Computed values

H interstitial at SiO2/polar Al0.25Ga0.75N interfaces, 0.0 Å into the amorphous SiO2 from interface 2, the N face, (000-1), of Al0.25Ga0.75N against SiO2, bonded to 1 O at charge +1, bonded to 1 N at charge -1 by HSE06 hybrid DFT (remark: one site in one model; a metastable level; the H stays a proton, with its electrons on the stack's own atoms; this method missed its lab check; includes rebonding) → vertical CTL from q = -1 to q = 0 with respect to the Al0.25Ga0.75N VBM 1.86 eV, reorganisation energy released in charge state 0 after vertical charge transition from -1 1.16 eV, configuration coordinate displacement ΔQ for the 0/-1 transition 7.7 amu^½ Å